Calculated properties

PET-MAD-S 1.6 (machine-learned potential) run on rock-salt AgF (space group Fm-3m), +2.4% uniaxial strain along [001], other dimensions held finished: minimum optical phonon frequency ω_min at the Γ point (imaginary modes negative) = 164.7 cm-1